Simulation summary

wurtzite-structure AlN containing 16.7 at.% calcium and 16.7 at.% silicon relative to total cations, (0001) film, ε_xx = ε_yy = 0%, single SQS cell (Al₃₂Ca₈Si₈N₄₈) by PBEsol (remark: the same calculation in r2SCAN+rVV10 missed its lab check) → ion-clamped dielectric constant perpendicular to c 4.90, ε_∞ parallel to c 5.04